compound, symmetry, system, method, remark, substitution energy [eV]
CdCo2F6, P-31m, "Al substituting for Co, 1 in 6", BLYP, doubtful: it includes the strain energy of another functional's geometry, -5.19
Al2GaN2P, #156, "magnesium-on-aluminum substitution (site 3 of 4), 1 in 16", DFT (r2SCAN), -, -0.19
Hf4In2ScN7, #12, "lead-on-indium substitution, 1 in 4", DFT (r2SCAN), -, 1.69
InPdTi6, #200, "gold-on-palladium substitution, 1 in 4", hybrid DFT (HSE06), -, -0.03
GeF2, #19, "copper-on-germanium substitution, 1 in 8", BEEF-vdW, doubtful: it includes the strain energy of another functional's geometry, 2.19
Al5Mo, #182, "tin-on-aluminum substitution (site 2 of 3), 1 in 30", PET-OMat-S (machine-learned potential), -, 1.19
AlGa2In3N6, #3, "phosphorus-on-nitrogen substitution (next to 2 Ga and 2 In), 1 in 12", BEEF-vdW, doubtful: it includes the strain energy of another functional's geometry, 1.10
Li6S2Se, #12, "arsenic-on-sulfur substitution, 1 in 8", hybrid DFT (HSE06), doubtful: it includes the strain energy of another functional's geometry, 3.62
Ca2PdZn4Si3, P-4m2, "Au substituting for Zn (site 3 of 3), 1 in 12", DFT (PBEsol), doubtful: it relaxed to a cell whose proportions differ from the given one's by over 8%, -0.33
PtHfSi, #62, "silver-on-hafnium substitution, 1 in 8", DFT (r2SCAN), -, 3.26
Cs2Te3, #71, "selenium-on-tellurium substitution (4-fold site), 1 in 21", DFT (r2SCAN), -, 0.34
AlGaInSb3, #3, "titanium-on-indium substitution, 1 in 4", hybrid DFT (HSE06), doubtful: it includes the strain energy of another functional's geometry, 0.60
Pb7SnS6Se2, P-1, "Cu substituting for Pb (next to 5 S and 1 Se), 1 in 14", DFT (LDA), doubtful: it includes the strain energy of another functional's geometry, 1.96
rocksalt GaTe, -, "indium-on-gallium substitution, 1 in 27", r2SCAN+SOC, doubtful: it includes the strain energy of another functional's geometry, -0.30
Au4Ti3Zr, #99, "niobium-on-zirconium substitution, 1 in 4", r2SCAN+SOC, -, 0.64
MgB4, Pnma, "Ta substituting for Mg, 1 in 8", DFT (LDA), doubtful: it includes the strain energy of another functional's geometry, 2.55